DFT results

Crystal  Symmetry  Case  Method  Remark  Result
SiCH3 on Al-terminated θ-CuAl2(001)  -  -  r²SCAN+rVV10//rev-vdW-DF2  the same calculation in rev-vdW-DF2 missed its lab check  formation energy (against CH4(g), SiH4(g) and H2(g)) -0.03 eV
MoP  P-6m2  free-standing 0.48 nm diameter [0001] nanowire, 4 atoms per repeat, as Mo2P2  DFT (r2SCAN)  not checked against measurements; partly reconstructed from the ideal cut  excess energy over the bulk crystal (0 K) 1.659 eV/atom; excess energy per nominal surface area (0 K) 2.21 J/m²
Cu(111) (clean surface)  -  ordered monolayer of the thiol C18H38S (R-SH → RS* + ½ H2, R = octadecyl), 4.55 molecules per nm², 1 per cell  BEEF-vdW on rev-vdW-DF2 geometries  not checked against measurements  work function of the uncoated surface 4.98 eV
Si–O hydrolysis (cluster: Si(OH)F2-OSiH3, model for: SiO2, reagent and solvent: water)  -  3 further explicit waters, in pure water, associative path  ωB97M-V/SMD//B3LYP-D4  this method missed its lab check; in ωB97M-V/SMD it lies below a neighboring minimum, so is no barrier from that side  Gibbs energy of the second transition state relative to the separated reactants (H transfer, 25 °C) 26.8 kJ/mol
TaF5 on clean C54-TiSi2(001)  -  coverage 0.64 per nm², intact  r²SCAN+rVV10  the thin slab distorts; the surface is metastable, as it has a lower form; at best metastable, as a reacted form is lower in r2SCAN+rVV10  net Bader charge on the adsorbate -0.99 e; work function change on adsorption 1.12 eV
a-InGaZnO4 obtained at a quenching rate of 270 K ps⁻¹  -  O atom (neighbours Zn at 2.00 Å (which has 4 O), In at 2.04 Å (5 O), Ga at 2.04 Å (5 O), In at 2.33 Å (5 O); 2.92 Å from the defect) at an O vacancy (charge 0; the missing O was bonded to 2 In and 2 Zn; nearest metals Zn at 1.7 Å, In at 1.9 Å, In at 2.1 Å, Zn at 2.6 Å and Zn at 3.2 Å)  LAK with a full core hole on r²SCAN geometries  such values missed their lab check; a learned potential made the glass  shift of the onset of the O K-edge absorption (relative to the same atom without the defect) -0.88 eV; shift of the centroid of the O K-edge absorption (relative to the same atom without the defect) 0.03 eV
a-TiO2 (4.1 OH/nm²)  -  bis(dimethylamino)dimethylsilane adsorbed, 1.46 nm² cell  transition-state theory on optB88-vdW//r²SCAN+rVV10  not checked against measurements; one patch of a glass that a learned potential made  Arrhenius activation energy of molecular desorption (250 °C) 1.25 eV; log10 of the rate constant of molecular desorption in s⁻¹ (150 °C) 5.7; log10 of the rate constant of molecular desorption in s⁻¹ (250 °C) 8.6; log10 of the rate constant of molecular desorption in s⁻¹ (350 °C) 10.5; log10 of the rate constant of molecular desorption in s⁻¹ (450 °C) 11.9
amorphous 1:3:2 indium-gallium-zinc oxide  -  Ga atom (bonded to 4 O; 3.03 Å from the defect) at an O vacancy holding one H (charge -1; as H on metal; the missing O was bonded to 2 In and 1 Ga; nearest metals Ga at 1.8 Å, In at 1.8 Å, In at 2.0 Å, Ga at 3.2 Å and Ga at 3.2 Å)  HSE06 on r²SCAN geometries  such values missed their lab check; a learned potential made the glass; it may ionize in a larger cell; metals trap two of the electrons, and in HSE06 such forms are almost never as stable as charge +1  quadrupole coupling C_Q of ⁷¹Ga 13.0 MHz
atomic Cl adsorbed on Si-terminated CoSi2(111) precovered with 6.3 CH2CHCH2 per nm²  -  1.12 nm² cell  rev-vdW-DF2  this method missed its lab check on clean surfaces; the surface itself rearranges; the layer rearranges into a higher form than its reference, and a lower one may exist; the search may have missed a lower arrangement of the layer  adsorption energy (negative if bound) -3.20 eV; change in adsorption energy from the clean surface (positive if weaker) 0.03 eV
Nb2N  P-31m  neutral Nb vacancy, removed Nb referred to the pure element  DFT (r2SCAN)  not checked against measurements  defect formation energy 2.9 eV
gaseous SbH2⁻  -  singlet, anion of: antimony dihydride  ωB97X-D3(BJ)  -  harmonic wavenumber (mode 1 of 3 in ascending order) 843 cm-1; harmonic wavenumber (mode 2 of 3 in ascending order) 1880 cm-1; harmonic wavenumber (mode 3 of 3 in ascending order) 1885 cm-1
hydroxylated α-Al2O3(0001) surface with 15.3 bridging OH groups per nm²  -  Si atom (in C6H15O3Si; bonded to 3 O, and to O of the surface) of the adsorbed product of the step O-H* + Si(OEt)4 → O-Si(OEt)3* + EtOH, coverage 0.73 per nm²  r²SCAN ΔSCF on r²SCAN+rVV10 geometries  not checked against measurements; the product may have lower forms  core-level Si 2p3/2 binding-energy shift (relative to Si bonded to 4 O in gaseous Si(OEt)4) -0.69 eV; initial-state part of the Si 2p3/2 shift (relative to Si bonded to 4 O in gaseous Si(OEt)4) 0.16 eV; final-state (screening) part of the Si 2p3/2 shift (relative to Si bonded to 4 O in gaseous Si(OEt)4) -0.85 eV
the aqueous cleavage of the Sn-O bond of Sn(OH)3-OSn(OH)3 (a cluster model of SnO2) by HF2⁻ with NH4⁺  -  3 further explicit waters, etchant at 1 mol/L, its parts already together, a path on which the metal first binds the new group  r²SCAN-D4/SMD//B3LYP-D4  this method missed its lab check; includes the metal's uptake of water; the metal may hold too few waters; forms with a further bridge, which can be much lower, were left out  Gibbs energy of the reactant complex relative to the separated reactants (25 °C) -66.9 kJ/mol; Gibbs energy of the first transition state relative to the separated reactants (Sn-F forms and H transfer, 25 °C) -44.6 kJ/mol; Gibbs energy of the first intermediate relative to the separated reactants (with the bond whole and a new group other than water on the metal, 25 °C) -113.0 kJ/mol; Gibbs energy of the second transition state relative to the separated reactants (Sn-F forms and 2 H transfers, 25 °C) -68.1 kJ/mol; Gibbs energy of the second intermediate relative to the separated reactants (with the bond whole and a new group other than water on the metal, 25 °C) -136.0 kJ/mol; Gibbs energy of the third transition state relative to the separated reactants (Sn-O breaks, 25 °C) -86.1 kJ/mol
the gas-phase abstraction Ru(PhEt)(chd) + OH → Ru(cyclo[C(CH2CH2)CHCHCHCHCH])(chd) + H2O  -  PhEt: ethylbenzene, chd: 1,3-cyclohexadiene  transition-state theory with Eckart tunneling on ωB97M-V//ωB97X-D3(BJ)  not checked against measurements; overstated, as the saddle lies below the reactants  log10 of the rate constant in cm³ molecule⁻¹ s⁻¹ (100 °C, high-pressure limit) -13.2; log10 of the rate constant in cm³ molecule⁻¹ s⁻¹ (200 °C, high-pressure limit) -13.3; log10 of the rate constant in cm³ molecule⁻¹ s⁻¹ (300 °C, high-pressure limit) -13.3; log10 of the rate constant in cm³ molecule⁻¹ s⁻¹ (400 °C, high-pressure limit) -13.2
process e⁻ + GeCl2(PH3) → GeCl(PH3)⁻ + Cl (DEA, gas phase, product anion as loosely associated fragments)  -  -  B2GP-PLYP-D3(BJ)//ωB97X-D3(BJ)  not checked against measurements; a ground state's spin is unsure  thermochemical threshold energy at 0 K 3.07 eV
amorphous 5:1:6 indium-gallium-zinc oxide  -  In atom (bonded to 4 O; 3.24 Å from the defect) at interstitial H (charge +1; as a hydroxyl; nearest metals Zn at 2.6 Å, In at 2.7 Å, In at 2.7 Å, In at 2.9 Å and Zn at 2.9 Å)  DFT (r2SCAN)  such values missed their lab check, which had only other elements; a learned potential made the glass  quadrupole coupling C_Q of ¹¹⁵In 289 MHz; field-gradient asymmetry η 0.74